First-principles data

polar Pca2_1 Hf0.5Zr0.5O2(111) slab between the (0001) faces of two ruthenium electrodes shorted together, 6 cation layers, ordered alloy, hcp Ru strained to match the film, abrupt interfaces, single domain, P referenced to cubic fluorite, 1/2 extra F per outermost cation at the top interface, P pointing away from that interface by r2SCAN+rVV10 (remark: not checked against measurements) -> polarization along the film normal for the mid-film structure at zero electric field, with respect to cubic fluorite 34.7 μC cm⁻², electric displacement field at the center of the film 35.6 μC cm⁻², mid-film ε_⊥ (vs. bulk clamped to the film's in-plane lattice) -0.1 %, mean bulk cation–anion polar displacement along the out-of-plane direction 0.17 Å
polar Pca2_1 Hf0.5Zr0.5O2(001) slab between the (110) faces of two molybdenum electrodes shorted together, 8 cation planes thick, ordered alloy, bcc Mo strained to fit the film, abrupt single-domain model, polarization counted from cubic fluorite, with 1/2 O removed for each outermost cation at its top interface, polarized away from the top interface by r2SCAN+rVV10 (remark: not checked against measurements) -> polarization along the film normal for the mid-film structure at zero electric field, with respect to cubic fluorite 55.0 μC cm⁻², electric displacement field at the center of the film 54.9 μC cm⁻², mid-film ε_⊥ (vs. bulk clamped to the film's in-plane lattice) -0.1 %, mean bulk cation–anion polar displacement along the out-of-plane direction 0.29 Å
a shorted capacitor of tetragonal (P4mm) PbTiO3 (001) between Pt(001) electrodes, 17 cation planes thick, ending in PbO, at -3% biaxial strain, fcc Pt strained to fit the film, abrupt single-domain model by r2SCAN+rVV10 (remark: not checked against measurements) -> out-of-plane polarization of the mid-film structure, evaluated at zero field 113.4 μC cm⁻², electric displacement field at the center of the film 112.2 μC cm⁻², mid-film ε_⊥ (vs. bulk clamped to the film's in-plane lattice) -0.8 %, mean bulk cation–anion polar displacement along the out-of-plane direction 0.60 Å
shorted PbTiO3 FeCAP (P4mm phase, (001) orientation) with SrO-terminated SrRuO3(001) on both sides, 9 cation planes thick, ending in TiO2, cubic perovskite SrRuO3 strained to fit the film, abrupt single-domain model, polarity named as it started by r2SCAN+rVV10 (remark: not checked against measurements; the film is so thin that its interfaces distort its middle; the film lost most of its polarization as it relaxed) -> out-of-plane polarization of the mid-film structure, evaluated at zero field 1.1 μC cm⁻², mid-film ε_⊥ (vs. bulk clamped to the film's in-plane lattice) -5.1 %